gas-phase reaction Se(OMe)2 + H2O → Se(OH)(OMe) + MeOH by r2SCAN-D4//PBE0-D3(BJ) (remark: not checked against measurements) => enthalpy of reaction at 298 K 14.1 kJ/mol
gas-phase reaction Al(NHMe)3 → AlH(NHMe)2 + HN=CH2 by ωB97M(2)//PBE0-D3(BJ) (remark: not checked against measurements) => enthalpy of reaction at 298 K 175.8 kJ/mol
gas-phase reaction Al(N(CH3)2)2(dmap) → Al(CH3N(CH2)CH2CH(CH3)O)(N(CH3)2) + HN(CH3)2, dmap: 1-dimethylamino-2-propoxide by rev-vdW-DF2//PBE0-D3(BJ) (remark: not checked against measurements) => enthalpy of reaction at 298 K 180.1 kJ/mol
gas-phase reaction SnMe3(NHEt) → SnHMe3 + HN=CHMe by ωB97M(2)//PBE0-D3(BJ) (remark: not checked against measurements) => enthalpy of reaction at 298 K 87.2 kJ/mol
gas-phase reaction AlH2(CH3) → AlH(CH3) + H by ωB97M-V//PBE0-D3(BJ) (remark: not checked against measurements) => enthalpy of reaction at 298 K 361.4 kJ/mol
gas-phase reaction Ru(EtCp)(dmpd) + H2 → Ru(dmpd)H + EtCpH, dmpd: 2,4-dimethylpentadienyl by PBE0-D3(BJ) (remark: not checked against measurements) => enthalpy of reaction at 298 K 290.2 kJ/mol, reaction entropy at 298 K and 1 bar 86 J/(mol K)
the gas-phase reaction SbH2(NMe2) → SbH + HNMe2 by CCSD(T)//PBE0-D3(BJ) (remark: not checked against measurements) => enthalpy of reaction at 298 K 72.4 kJ/mol
gas-phase reaction V(vinyl)4 → VH(vinyl)3 + C2H2 by ωB97M-V//PBE0-D3(BJ) (remark: not checked against measurements) => enthalpy of reaction at 298 K 170.4 kJ/mol, reaction Gibbs energy, Δ_rG, at T = 298 K and p = 1 bar 132 kJ/mol, reaction Gibbs energy, Δ_rG, at T = 500 K and p = 1 bar 102 kJ/mol, reaction Gibbs energy, Δ_rG, at T = 700 K and p = 1 bar 72 kJ/mol
gas-phase reaction Si(CH3)3(N(CH3)2) + B(OH)(OSiH3)2 → Si(CH3)3(OB(OSiH3)2) + HN(CH3)2, second reactant: a molecular model of boron's hydroxyl; surface modeled: silica by PW6B95-D3(BJ)//ωB97X-D3(BJ) (remark: not checked against measurements) => ΔH_rxn at 298 K -62.3 kJ/mol
gas-phase insertion reaction of SiCl2 with WF6 giving W(SiCl2F)F5 by CCSD(T)//ωB97X-D3(BJ) (remark: the same calculation in ωB97M-V missed its lab check on transition metals' reaction enthalpies) => ΔH_rxn at 298 K -118.0 kJ/mol
gas-phase reaction SiPh(OMe)3 + H2O → Si(OH)(OMe)3 + C6H6 by ωB97M(2)//PBE0-D3(BJ) (remark: not checked against measurements) => enthalpy of reaction at 298 K -101.8 kJ/mol
gas-phase formation of In(CH3)2Cl and CH4 from In(CH3)3 and HCl by protonolysis by ωB97M-V//ωB97X-D3(BJ) => ΔH_rxn at 298 K -162.7 kJ/mol, free enthalpy of reaction Δ_rG at 100 °C and 1 bar -156.7 kJ/mol, free enthalpy of reaction Δ_rG at 200 °C and 1 bar -155.2 kJ/mol, free enthalpy of reaction Δ_rG at 300 °C and 1 bar -153.4 kJ/mol, free enthalpy of reaction Δ_rG at 400 °C and 1 bar -151.5 kJ/mol
gas-phase oxidative addition Ru(C2H5)Cp(CO) + H2 → RuH2(C2H5)Cp(CO) by r2SCAN-D4//ωB97X-D3(BJ) (remark: the same calculation in ωB97M-V missed its lab check on transition metals' reaction enthalpies; a species has a lower, rearranged form) => ΔH_rxn at 298 K -34.0 kJ/mol
gas-phase abstraction Cu(iPr-amd) + H → Cu(CH3CH(CH3)NC(CH3)NC(CH3)CH3) + H2, iPr-amd: N,N'-diisopropylacetamidinate by PBE0-D3(BJ)//ωB97X-D3(BJ) (remark: the same calculation in ωB97M-V missed its lab check on transition metals' reaction enthalpies) => ΔH_rxn at 298 K -98.8 kJ/mol
the gas-phase reaction YBr3 + NH3 → YBr2(NH2) + HBr by ωB97M(2)//PBE0-D3(BJ) (remark: not checked against measurements) => enthalpy of reaction at 298 K 113.2 kJ/mol
gas-phase reaction MoCpEt(CO)3 + NH3 → MoEt(NH2)(CO)3 + CpH by PBE0-D3(BJ) (remark: not checked against measurements) => enthalpy of reaction at 298 K 181.4 kJ/mol, reaction entropy at 298 K and 1 bar 38 J/(mol K)